{"formula": "ordered Zr₀.₅Ti₀.₅Se₂", "case": "two-dimensional (2D) nanosheet, in-plane ε_xx = ε_yy = +1%", "xc": "PET-MAD-S 1.6 (machine-learned potential)", "energy relative to the unstrained cell [meV/atom]": 2.104, "mean in-plane stress, positive in tension [N/m]": 0.842}
{"formula": "ordered Mg₀.₅Zn₀.₅O", "sg": "Pm", "case": "under +0.75% shear between [001] and [010]", "xc": "MACE-MPA-0 (machine-learned potential)", "energy relative to the unstrained cell [meV/atom]": 0.084, "shear stress [GPa]": 0.294}